Computed values

formula  system  method  remark  (+2/0) charge transition level above the VBM of orthorhombic Hf0.5Zr0.5O2 [eV]
substitutional Hf on the Si site near the interface of orthorhombic Hf0.5Zr0.5O2(100) on amorphous SiO2  1.2 Å into the amorphous SiO2 from interface 2, at a site bonded to 4 O  HISS  one site in one model; its rebonding leaves an atom further out short of a bond; involves a charge at which the stack's own anions bond to each other; the same calculation in HSE06 missed its lab check  1.66